Computed values

m-HfO<sub>2</sub>, Mo dopant on a Hf site (Mo<sub>Hf</sub>), charge -1, spin 3/2, about C1 symmetry, nucleus: Hf with 7 O at 2.05 to 2.26 Å, 3.38 Å from the atom with the most spin
functional: HSE06
remark: hardly checked against measurements for such a metal; the isotropic part lacks core polarization
¹⁷⁷Hf isotropic hyperfine parameter a<sub>iso</sub>: 4.11 MHz
¹⁷⁷Hf anisotropic hyperfine parameter b (A∥ = a + 2b): -0.13 MHz